{"compound": "thermal ALD of NiSi₂ on a silicon-terminated NiSi₂(111) substrate with bis(cyclopentadienyl)nickel as the precursor followed by SiH₃N(CH₃)₂ as the co-reactant", "system": "doses: 10 Pa for 2 s then 100 Pa for 10 s, with 5 s purges", "method": "a mean-field microkinetic model on optB88-vdW//rev-vdW-DF2 (worse than guessing on published processes)", "remark": "this model missed its lab check; growth from the precursor alone may be false; the model has no sink for the precursor's carbon, so any that stays limits growth; self-limited growth, with solid SiC favoured", "net number of Ni atoms deposited per unit area per cycle at 200 °C [atoms/nm²]": 3.2, "net number of Si atoms deposited per unit area per cycle at 200 °C [atoms/nm²]": 6.4, "net number of Ni atoms deposited per unit area per cycle at 300 °C [atoms/nm²]": 3.9, "net number of Si atoms deposited per unit area per cycle at 300 °C [atoms/nm²]": 7.8}
{"compound": "amorphous ZrO₂ layer between (001)-oriented TiN electrodes with an additional 5.2 oxygen atoms per square nanometre", "system": "model's 42 O atoms bonded to four Zr in the amorphous ZrO2 in a stack", "method": "PBEsol on r²SCAN geometries", "remark": "atoms' shifts narrowly missed their lab check; one small model of the interface; the shift's zero is unsure by a few tenths of an eV", "mean O 1s initial-state CLS with respect to the average line position 3–5.5 Å from the metal in a-ZrO₂ [eV]": 0.12, "minimum initial-state O 1s binding energy minus the mean value in the amorphous ZrO₂ layer 3–5.5 Å from the metal [eV]": -0.23, "max. initial-state O 1s BE shift vs. the mean BE in a-ZrO₂, 3–5.5 Å from the metal [eV]": 0.49}
{"compound": "F on O's site in amorphous In-Ga-Zn oxide (In:Ga:Zn = 3:2:1)", "system": "at an O site originally bonded to Ga at 1.85 Å, Ga at 1.88 Å, In at 2.20 Å", "method": "HSE06 (relaxed in HSE06)", "remark": "a learned potential made the glass; not checked against measurements; one site in one model", "ΔE_rxn of O vacancy filling (½F₂ reference, charge 0 → +1, EF = EC, negative when favored) [eV]": -4.68, "ΔE_rxn of O vacancy filling (½F₂ reference, charge +2 → +1, EF = EC, negative when favored) [eV]": -4.04}
{"compound": "L12 Al₃Sc", "space_group": "Pm3̄m, no. 221", "system": "In_Sc", "method": "r²SCAN", "remark": "not checked against measurements", "triply degenerate eigenvalue of the elastic dipole tensor (> 0 for dilatation of the crystal) [eV]": 5.1}